Calculated properties

MN12-SX run on Ga2BaO4 (Pnma) finished: calculated energy band gap = 3.9 eV
SOGGA11 run on Sn2CuAuPd4 (Pmmm), ε_biax = -3% in the (001) plane finished: N(E) within ~0.2 eV of E_F = 0.543 states/eV per atom, energy relative to the unstrained structure = 15.57 meV atom⁻¹, direction-averaged in-plane stress σ_ip (positive for tension) = -5.253 GPa
TM run on Al2Zn2MgCa (P-3m1) finished: N(E) within ~0.2 eV of E_F = 0.385 states/eV per atom
PBEsol run on AlAgSiO4 (I-4) finished: formation enthalpy = -2.3 eV per atom
r2SCAN+rVV10 run on CuCoW (I4mm) finished: mean atomic volume = 12 Å³/atom
PBEsol run on Co2Ta (C2/m) finished: magnetic moment = 0.1 Bohr magnetons per atom
r²SCAN run on Lu2S2Te (Immm), in the unit cell of Y2S2Te finished: calculated energy band gap = 2.3 eV
LDA (VWN) run on 2H-CuYO2, ε_biax = -4.5% in the (0001) plane finished: calculated direct band gap = 2.638 eV